Calculated properties

Compound, Symmetry, Case, Theory, Remark, Result
ZB GaAs, -, "V_As-Ga_As pair, charge +2, spin 1/2, about Cs symmetry, nucleus: Ga with 3 As at 2.43 to 2.47 Å and 1 Ga at 2.46 Å, 2.46 Å from the atom with the most spin, mean of 2 alike", r2SCAN on HSE06 geometries, probably depends on the cell's size; the isotropic part lacks core polarization; in a test radical the isotropic part was over 25% off the all-electron value, "Fermi contact term for ⁶⁹Ga 231 MHz; b(⁶⁹Ga) (axial hf term, A∥ = a + 2b) 41.2 MHz"
surface-hydroxylated (0001) α-Al2O3 (areal density of bridging OH = 15.3 nm⁻²), -, "Si atom (in ClHSi; bonded to H and Cl, and to 2 O of the surface) of the adsorbed product of the step O-H* + O-SiHCl2* → (O)2SiHCl* + HCl (earlier: SiHCl3 binds at O-H and loses Cl as HCl), at a coverage of 0.73/nm²", r2SCAN on r2SCAN+rVV10 geometries, the product may have lower forms, adsorbate Bader electron gain in the core-hole state (overstates charge transfer) 0.53
the reaction MoCp(CO)2(NO)* → MoCp(CO)2* + NO* on Mo(321) precovered with 1.8 (Cp) per nm², -, 1.67 nm² cell, r2SCAN+rVV10//rev-vdW-DF2, the same calculation in rev-vdW-DF2 missed its lab check on clean surfaces' barriers; an adsorbed state may be short-lived; the saddle has no imaginary mode on a rigid slab, reaction barrier measured from the adsorbed reactant 1.02 eV
the aqueous reaction HF + Si(OH)3(Si(GeH3)2(SiH3)) → SiF(OH)3 + SiH(GeH3)2(SiH3), -, "undissociated molecules at 1 mol/L in pure water, no explicit solvent", LC-ωPBE-D3(BJ)/SMD//B3LYP-D4, checked against only a few measurements; the continuum hydrates HF too weakly, Gibbs free energy of reaction at 25 °C -131.7 kJ mol⁻¹
a Si dangling bond (backed by three N) with added OH near the interface of Si3N4 on the polar faces of Al0.25Ga0.75N, -, "1.0 Å into the amorphous Si3N4 from interface 2, the N face, (000-1), of Al0.25Ga0.75N against Si3N4", r2SCAN meta-GGA, "one site in one model; the site was built around H, so may be tight; a lower structure may be missing; not checked against measurements", "BE relative to a free OH radical (positive = bound), charge state 0 initial and final 5.65 eV; Eb (positive = bound) vs. free OH radical, EF = E_VBM of Al0.25Ga0.75N 3.11 eV; binding energy (positive if bound) relative to a free OH radical, Fermi level at mid-gap of Al0.25Ga0.75N 4.56 eV; binding energy of OH (positive for bound) referenced to the free OH radical, EF at the conduction-band minimum of Al0.25Ga0.75N 5.65 eV"
the reaction Rh(acac)(cod)* → Rh(cyclo[CCH2CH2CHCHCH2CH2CH])(acac)* + H* on Rh(211) precovered with 1.1 acac per nm², -, "1.78 nm² cell, acac: acetylacetonate, cod: 1,5-cyclooctadiene", rev-vdW-DF2, this method missed its lab check on clean surfaces' barriers; the clean surface was searched harder than the layer, "change in transition-state energy from the clean surface, with both energies relative to the gas 0.04 eV"
gaseous Mo(PF3)3, -, name: tris(trifluorophosphine)molybdenum, binary-encounter-Bethe (BEB) theory on G0W0 levels//ωB97X-D3(BJ), not checked against measurements, total ionization cross section at an incident electron energy of 70 eV 23.4 Å²; total ionization cross section at an incident electron energy of 100 eV 24.3 Å²; total ionization cross section at an incident electron energy of 200 eV 21.3 Å²; total ionization cross section at an incident electron energy of 500 eV 13.6 Å²; total ionization cross section at an incident electron energy of 1000 eV 8.58 Å²
C2H6* → C2H5* + H* step on Al-terminated D0₂₃-ZrAl3(110), -, -, optB88-vdW//rev-vdW-DF2, not checked against measurements, energy of reaction with all species adsorbed separately 0.16 eV
magnesium at the coincidence interface of rhodium (111) with silicon-terminated 3C-SiC(111), -, "one solute atom per 0.75 nm², with SiC strained 0.7% and 0.7% to fit a 4:3 surface-cell match at 30° rotation", r2SCAN meta-GGA, "this method missed its lab check; an idealized interface, with no sites tried inside the SiC; the conductor would break within itself first; includes a transfer of charge that parted faces wouldn't have", "effect of solute on work of separation, per solute atom, Rice-Wang (positive = cohesion-enhancing, negative = embrittling), SiC-side fracture surface carrying the solute 0.27 eV; shift in the work of separation per unit interface area due to segregation, for cleavage leaving the solute on SiC 0.06 J/m2"
amorphous In-Ga-Zn-O (In:Ga:Zn = 3:2:1), -, "In atom (bonded to 5 O; 3.82 Å from the defect) at an O vacancy holding one H (charge +1; as H on metal; the missing O was bonded to 2 In and 1 Ga; nearest metals Ga at 1.8 Å, In at 2.2 Å, In at 2.3 Å, In at 3.6 Å and Ga at 3.7 Å)", r2SCAN meta-GGA, "not checked against measurements; a learned potential made the glass; without the cell's charged background, about 0.2 eV higher per unit of positive charge; with the core hole its sign may differ", initial-state In 1s binding energy relative to the average for indium in the defect-free film 0.14 eV; change in the atom's initial-state In 1s binding energy on introducing the defect 0.09 eV
WN, "Pm-3m, cubic", Sn_i migration, r2SCAN meta-GGA, not checked against measurements; a lower path may be missing, migration energy for three-dimensional diffusion 5.52 eV; dissolution energy of Sn at the rate-limiting saddle point (reference: bulk tin) 10.32 eV
reaction HfH(NH2)CpCl* → HfH(NH2)Cl* + (Cp)* on Hf/N-terminated HfN(100), -, -, rev-vdW-DF2, this method missed its lab check, reaction barrier measured from the adsorbed reactant 1.89 eV
the reaction Cu(P(CH3)3)(acac)* → Cu(P(CH3)3)* + acac* on Al-terminated θ-CuAl2(001) precovered with 21.9 Cu per nm², -, "1.83 nm² cell, acac: acetylacetonate", harmonic transition-state theory on RPBE//rev-vdW-DF2, "the saddle has no imaginary mode on a rigid slab; the surface itself rearranges; counts from the reactant's rearranged layer; the layer is metastable; may be too fast, as any rise to the separated fragments isn't counted", "log10 γ at 300 °C, γ = reaction probability per gas-surface collision -5.6"
4H-SiC, "P63mc, hexagonal", "Ga_Si-B_Si pair, 4H polytype, charge -1, spin 1/2, on the hexagonal site of Si and the hexagonal site of Si, about C1 symmetry, nucleus: Si with 4 C at 1.89 to 1.90 Å, 1.89 Å from the atom with the most spin", HSE06 hybrid DFT, the isotropic part lacks core polarization, weakest principal silicon-29 hyperfine coupling 21.6 MHz; middle principal silicon-29 HFC value by magnitude 25.3 MHz; ²⁹Si principal hyperfine coupling constant of largest magnitude 26.6 MHz
Pd2Si, "P-62m, hexagonal", "Al diffusing by the vacancy mechanism, substitutional on the Pd site, paired with a Pd vacancy, chemical potentials limited by the elemental phases or spontaneous vacancy formation, competing compounds neglected", r2SCAN meta-GGA, this method missed its lab check; diffusion in real samples may be far faster, "Ea for diffusion, equilibrium cv, Pd-rich 2.52 eV; Ea for diffusion, equilibrium cv, Si-rich 1.48 eV"
cubic Y2O3, -, "Si_Y, charge +2, spin 1/2, on the Y site with 6 O at a mean 2.28 Å, about C1 symmetry, nucleus: Y with 6 O at 2.21 to 2.53 Å, 2.34 Å from the atom with the most spin", PBEsol on HSE06 geometries, the isotropic part lacks core polarization, ⁸⁹Y isotropic hyperfine coupling constant 4.28 MHz; anisotropic ⁸⁹Y hyperfine parameter b (A∥ = a + 2b) 0.09 MHz
gaseous ZrF4(OH2), -, name: aquatetrafluorozirconium, CCSD(T)//ωB97X-D3(BJ), not checked against measurements, vertical IP 14.20 eV; electron affinity at the fixed neutral geometry 0.14 eV; adiabatic electron affinity for forming the anion as weakly bound fragments 0.31 eV; vertical detachment energy of the anion (weakly bound fragments) 2.35 eV
a single Ga adatom on bare InP(110), -, -, transition-state theory on rev-vdW-DF2 with r2SCAN+rVV10's prefactor, "the same calculation in r2SCAN+rVV10 missed its lab check on barriers; only a scale, as the barrier is under 3 kT", per-path rate constant for hopping in the lowest-barrier direction at 400 °C 1.1e+11 s⁻¹
α-cristobalite SiO2(101) slab with single (Q3) silanols at a coverage of 4.9 nm⁻², -, "Ga atom (bonded to 3 I, and to O of the surface) of intact adsorbed GaI3, at a coverage of 0.61/nm²", r2SCAN on r2SCAN+rVV10 geometries, -, "ground-state Bader charge of Ga 1.19 e; Ga Bader charge (core-hole state, incl. hole charge) 1.26 e; adsorbate Bader electron gain in the core-hole state (overstates charge transfer) 0.11"
MgZn7Se8, "F-43m, cubic", "Si_Mg, atomically ordered alloy", HSE06 hybrid DFT, the host's gap may be too narrow, (0/+2) transition level above the valence band 1.88 eV; (0/+2) transition level below the conduction band 0.61 eV
reaction Ni(CH2CHCH2)(Cp)* → Ni(CH2CHCH2)* + (Cp)* on Si-terminated NiSi2(111) precovered with 15.6 Ni per nm², -, surface cell area 1.15 nm², r2SCAN+rVV10//rev-vdW-DF2, "the same calculation in rev-vdW-DF2 missed its lab check on clean surfaces' barriers; close to its periodic image, so may depend on the cell's size", reaction barrier measured from the adsorbed reactant 0.25 eV; apparent activation energy relative to the gas-phase reactant -2.57 eV
AlN(0001) surface with three F atoms per four surface Al atoms, -, "surface Al atom (bonded to 3 N, and to N of the adsorbate; 1.8 Å below the adsorbate-free surface's top heavy atom) beside intact adsorbed NH3, at a coverage of 1.00/nm²", HSE06 ΔSCF on r2SCAN+rVV10 geometries, "its lab check passed, but had no case like this; the slab has an unscreened polarization field; the slab's own field lowers the top's lines by roughly 0.55 eV against the substrate's; a bond of the surface opens", XPS chemical shift of Al 2p3/2 from the substrate component 0.03 eV
vapor-phase conversion of WH3Br2 and AlH3 into WH4Br and AlH2Br by exchange of ligands, -, -, collision-limit rate theory on ωB97M-V//ωB97X-D3(BJ), "not checked against measurements; no saddle was found, and the real rate may be far lower; the pair may be trapped as a complex; strong spin-orbit coupling is left out", decadic logarithm of an upper limit on the reaction rate constant in cm³ per molecule per second at 100 °C in the high-pressure limit -9.4; decadic logarithm of an upper limit on the reaction rate constant in cm³ per molecule per second at 200 °C in the high-pressure limit -9.3; decadic logarithm of an upper limit on the reaction rate constant in cm³ per molecule per second at 300 °C in the high-pressure limit -9.3; decadic logarithm of an upper limit on the reaction rate constant in cm³ per molecule per second at 400 °C in the high-pressure limit -9.3
amorphous Ga-Zn-O with Ga:Zn = 2:1, -, "O atom (of a hydroxyl; neighbours Ga at 1.89 Å (which has 4 O), Ga at 1.89 Å (4 O); H at 1.048 Å; 1.05 Å from the defect) at interstitial H (charge +1; as a hydroxyl; nearest metals Ga at 2.2 Å, Ga at 2.3 Å, Ga at 2.6 Å, Ga at 2.8 Å and Ga at 3.4 Å)", r2SCAN with half a core hole, such values missed their lab check; a learned potential made the glass, O K-edge NEXAFS onset shift referenced to the same atom without the defect 1.31 eV; O K-edge NEXAFS centroid shift referenced to the same atom without the defect 1.28 eV
(0001) face of beta-Si3N4 carrying 6.0 NH2 sites and 6.0 NH sites per nm², -, "band of the antisymmetric N-H stretch of weakly hydrogen-bonded NH2 bonded to Hf and Si (2 modes per cell) at the reacting site after the step N-HfCl3* + N2H4 → N-HfCl2(NHNH2)* + HCl (earlier: HfCl4 binds at N-H and loses Cl as HCl), cell area 1.5 nm²", r2SCAN+rVV10, such values missed their lab check in r2SCAN+rVV10; the product may have lower forms, mean harmonic wavenumber weighted by IR intensity 3547 cm-1; harmonic frequency of the deuterated isotopologue (D replacing H) 2609 cm-1
gas-phase dissociation MgCl(NEtMe) → MgCl + NEtMe, -, -, ωB97M-V//ωB97X-D3(BJ), not checked against measurements, bond dissociation energy at 0 K 2.96 eV
cubic diamond (C), -, "V_C-N_C pair, charge 0, spin 1/2, about Cs symmetry, nucleus: C with 3 C at 1.49 to 1.51 Å, with the most spin, mean of 2 alike", PBEsol on HSE06 geometries, may be spin-contaminated, carbon-13 contact hyperfine coupling 160 MHz; b(¹³C) (where A∥ = a + 2b) 51.4 MHz; spin density integrated over the atom's Voronoi cell 0.481 electrons
diamond cubic Si, "Fd-3m, cubic", "Co_i-Sn_Si pair, charge +1, spin 1, about C2v symmetry, nucleus: Co with 9 Si at 2.40 to 2.77 Å and 1 Sn at 2.85 Å, part of the defect and with the most spin", PBEsol on HSE06 geometries, not checked against measurements, ⁵⁹Co nuclear quadrupole coupling constant -13.4 MHz
ζ-Nb2O5, -, "K_i, using elemental reference phases for the atomic chemical potentials", r2SCAN with HSE06 band edges, a lower state may be missing; not checked against measurements, "defect formation energy with EF halfway between the VBM and CBM -0.34 eV; energetically most favorable charge state, Fermi level halfway between VBM and CBM 1 e"
WO3, "P21/c, monoclinic", Ag_i, DD-RSH-CAM, a lower state may be missing; this method missed its lab check on levels, "PL FWHM (300 K, electron capture, initial charge +2) 0.72 eV"
amorphous In-Ga-Zn oxide (In:Ga:Zn = 2:1:2), -, "O atom (bonded to 1 In and 2 Ga; 1.97 Å from the defect) at interstitial H (charge +1; as a hydroxyl; nearest metals Zn at 2.5 Å, Zn at 2.5 Å, Ga at 2.5 Å, In at 2.7 Å and In at 3.2 Å)", HSE06 on r2SCAN geometries, such values missed their lab check; a learned potential made the glass, ¹⁷O quadrupole coupling constant (C_Q) 3.84 MHz
"AbC CbA-stacked SnSSe/PtSe2 heterobilayer with SnSSe on top, ordered Se-Sn-S from the bottom", -, "atomic planes listed from the bottom, A/B/C for anions, layers strained to share one in-plane unit cell", optB86b-vdW, not checked against measurements; sensitive to the choice of valence shells, relative energy ΔE (reference: AbC AcB stacking) 77.91 meV per unit cell; van der Waals gap (distance between facing atomic planes) 3.639 angstrom